With GGA-PBEsol, we obtain for Cu2 La1 Sc1 [#225] a formation energy of -0.09 eV per atom.
With HSE, we obtain for IrSn2 [Fm-3m] a formation energy of -0.37 eV per atom.
With rev-vdW-DF2, we obtain for MnP-type palladium monogermanide (remark: doubtful: it includes the strain energy of another functional's geometry) a formation energy of -0.44 eV per atom.
Calculations on Ta2MoCo [P4/mmm] with RPA@r2SCAN yield a formation energy of -0.12 eV per atom.
With WC, we obtain for Ba3B2Sn3O12 [P-62m] (remark: doubtful: it includes the strain energy of another functional's geometry) a formation energy of -2.34 eV per atom.
Calculations on Cs2 P1 Rb1 [#225] with HSE yield a formation energy of -0.06 eV per atom.
Calculations on Ba3O2Se [P-3m1] with HSE yield a formation energy of -2.39 eV per atom.
Calculations on LiAgGa2Se3Te [P1] with r²SCAN yield a formation energy of -0.73 eV per atom.
Calculations on Al1 Ga1 N1 Sb1 [#115] with LAK (remark: doubtful: it includes the strain energy of another functional's geometry) yield a formation energy of -0.10 eV per atom.
Calculations on YCoBN [P4/nmm] with HSE yield a formation energy of -1.00 eV per atom.
With MACE-MPA-0 (machine-learned potential), we obtain for Cd1 Mg1 S4 Zn2 [#38] a formation energy of -0.91 eV per atom.
Calculations on Ca1 Hf1 Ir1 [#129] with HSE (remark: doubtful: it includes the strain energy of another functional's geometry) yield a formation energy of -0.65 eV per atom.
With LDA, we obtain for Ge9 Si1 [#82] a formation energy of 0.00 eV per atom.
Calculations on Re4 Sc1 Ti1 [#216] with MACE-MPA-0 (machine-learned potential) yield a formation energy of -0.21 eV per atom.
Calculations on N6 V5 W1 [#189] with GGA-PBEsol yield a formation energy of -1.28 eV per atom.
With r²SCAN, we obtain for Zr3Sc3Ru2Au4 [I4/mmm] a formation energy of -0.71 eV per atom.
With r²SCAN, we obtain for Ni2 Pt1 Y3 [#123] a formation energy of -0.65 eV per atom.
With GGA-PBEsol, we obtain for Au1 Ba2 P1 [#160] a formation energy of -0.80 eV per atom.
Calculations on Cu1 Ir1 Ru1 Ti1 [#47] with SOGGA11 yield a formation energy of -0.34 eV per atom.
With GGA-PBEsol, we obtain for CaY2SbN [P4/mmm] a formation energy of -1.14 eV per atom.
Calculations on Hg2Pb2TeSe3 [Fmm2] with SCAN (remark: doubtful: it includes the strain energy of another functional's geometry) yield a formation energy of -0.21 eV per atom.
With MACE-MPA-0 (machine-learned potential), we obtain for Al3BP3Sb [P3m1] a formation energy of -0.17 eV per atom.
With GGA-PBEsol, we obtain for Fe2 La1 Lu1 O6 [#155] (remark: doubtful) a formation energy of -2.40 eV per atom.
Calculations on K1 Rb1 S1 [#216] with r²SCAN yield a formation energy of -1.23 eV per atom.